According to non-spin-polarized r2SCAN+rVV10//rev-vdW-DF2, the reaction SiI2OH* → SiI2* + OH* on CsCl-type RuSi(110) (remark: the same calculation in rev-vdW-DF2 missed its lab check; these minima needn't be the lowest) has an E_a,fwd (from the adjacent pre-TS minimum) of 1.203 eV and a reverse activation barrier from the local minimum immediately after the transition state of 0.145 eV. According to non-spin-polarized r2SCAN+rVV10//rev-vdW-DF2 in VASP, the reaction HF* → F* + H* on IrAl(110) (remark: the same calculation in rev-vdW-DF2 missed its lab check; these minima needn't be the lowest) has an E_a,fwd (from the adjacent pre-TS minimum) of 0.015 eV and a reverse activation barrier from the local minimum immediately after the transition state of 1.112 eV. At the non-spin-polarized r2SCAN+rVV10//rev-vdW-DF2 in VASP level, the reaction SiCl3* → SiCl2* + Cl* on C49-TiSi2(021) (remark: the same calculation in rev-vdW-DF2 missed its lab check; these minima needn't be the lowest) shows an E_a,fwd (from the adjacent pre-TS minimum) of 0.042 eV and a reverse activation barrier from the local minimum immediately after the transition state of 0.325 eV. According to non-spin-polarized r2SCAN+rVV10//rev-vdW-DF2, the reaction CH3CH2CH2CH2* → CH3CH2CHCH2* + H* on Ir(111) (remark: the same calculation in rev-vdW-DF2 missed its lab check; these minima needn't be the lowest) has an E_a,fwd (from the adjacent pre-TS minimum) of 0.392 eV and a reverse activation barrier from the local minimum immediately after the transition state of 0.580 eV. According to non-spin-polarized r2SCAN+rVV10//rev-vdW-DF2 in VASP, the reaction cyclo[C(CHCH)CHCHCHCH]* + O* → cyclo[C(CHC)CHCHCHCH]* + OH* on Ru(10-11) (remark: the same calculation in rev-vdW-DF2 missed its lab check; these minima needn't be the lowest) has an E_a,fwd (from the adjacent pre-TS minimum) of 0.548 eV and a reverse activation barrier from the local minimum immediately after the transition state of 0.714 eV. At the non-spin-polarized r2SCAN+rVV10//rev-vdW-DF2 in VASP level, *SiHF3 → *SiHF2 + *F over Mo(111) (remark: the same calculation in rev-vdW-DF2 missed its lab check; these minima needn't be the lowest) shows an E_a,fwd (from the adjacent pre-TS minimum) of 0.099 eV and a reverse activation barrier from the local minimum immediately after the transition state of 1.374 eV. At the non-spin-polarized r2SCAN+rVV10//rev-vdW-DF2 level, NH2NH* dissociation into NH2* and NH* on Rh(211) (remark: the same calculation in rev-vdW-DF2 missed its lab check; these minima needn't be the lowest) shows an E_a,fwd (from the adjacent pre-TS minimum) of 0.722 eV and a reverse activation barrier from the local minimum immediately after the transition state of 0.539 eV. According to non-spin-polarized r2SCAN+rVV10//rev-vdW-DF2, the reaction Si3H8* + F* → SiH3SiH2SiH2* + HF* on IrSi(011) (remark: the same calculation in rev-vdW-DF2 missed its lab check; these minima needn't be the lowest) has an E_a,fwd (from the adjacent pre-TS minimum) of 1.667 eV and a reverse activation barrier from the local minimum immediately after the transition state of 0.707 eV. According to non-spin-polarized r2SCAN+rVV10//rev-vdW-DF2 in VASP, the reaction SiH2F* → SiH2* + F* on tetragonal WSi2(112) (remark: the same calculation in rev-vdW-DF2 missed its lab check; these minima needn't be the lowest) has an E_a,fwd (from the adjacent pre-TS minimum) of 0.048 eV and a reverse activation barrier from the local minimum immediately after the transition state of 1.139 eV. According to non-spin-polarized r2SCAN+rVV10//rev-vdW-DF2, the reaction H2O* + I* → HI* + OH* on RhAl(110) (remark: the same calculation in rev-vdW-DF2 missed its lab check; these minima needn't be the lowest) has an E_a,fwd (from the adjacent pre-TS minimum) of 1.356 eV and a reverse activation barrier from the local minimum immediately after the transition state of 0.018 eV. At the non-spin-polarized r2SCAN+rVV10//rev-vdW-DF2 level, the reaction Ta(CH3CH(CH2)CH3)F4* + H* → TaF4* + CH3CH(CH3)CH3* on Al3Ta(110) (remark: the same calculation in rev-vdW-DF2 missed its lab check; these minima needn't be the lowest) shows an E_a,fwd (from the adjacent pre-TS minimum) of 0.753 eV and a reverse activation barrier from the local minimum immediately after the transition state of 0.984 eV.